Calculated properties

With DFT (PBE), we obtain for the (100) surface of monoclinic AlGaO3 [C2/m] (17.7 Å film) (remark: doubtful: it includes the strain energy of another functional's geometry) a surface energy γ of 0.42 J m-2.
With r2SCAN meta-GGA, we obtain for the (001) surface of TiO2 [Pnma] (18.1 Å film) a surface energy γ of 0.85 J m-2. As measured, TiO2 (rutile, P42/mnm) has a mean surface energy of 2.2 J/m² (anhydrous surface).